First-principles data

| crystal | symmetry | system | theory | computed gap between filled and empty levels [eV] |
|---|---|---|---|---|
| As7 Ga2 In6 P1 | Pm, no. 6 | As_In^0 defect (site 4 of 6), 32-atom cell | DFT (PBEsol) | 0.000 |